Simulation summary

Ga6P4SbAs in C222 was studied in vdW-DF-C09, where its formation enthalpy equals -0.29 eV atom⁻¹.

BaSn2Te3 in P-3m1 (P-3m1 order with 17% unlike pairs) was studied in vdW-DF3-opt1 (remark: doubtful: it includes the strain energy of another functional's geometry), where its formation enthalpy equals -0.78 eV atom⁻¹.

Within LDA, CoRu2Au in P4/mmm is found to have a N(E) within ~0.2 eV of EF of 1.384 states/eV per atom, an average band velocity magnitude at EF of 2.988 10⁵ m/s, a spin polarization P close to the Fermi level of -17.32 % and a maximum atom-resolved spin moment of 0.701 Bohr magnetons.

PNO2Br6 in C2/m was studied in mBEEF (remark: doubtful), where its direction-averaged hole mass mh (harmonic mean) equals 1.523 m₀.

Within r2SCAN+D3(BJ)-ATM, VGeO4 in I-4 is found to have a cell volume per atom of 17.3 Å³/atom.

Within HSE06, AgAlGeO4 in C2 is found to have a formation enthalpy of -1.91 eV atom⁻¹.

Within N12-SX, Cd2Pb3SnS6 in P3m1 is found to have a calculated VBM–CBM gap of 0.88 eV.

Ag3InAl2Se6 in I212121 was studied in SG4 (remark: doubtful: it includes the strain energy of another functional's geometry), where its formation enthalpy equals -0.45 eV atom⁻¹.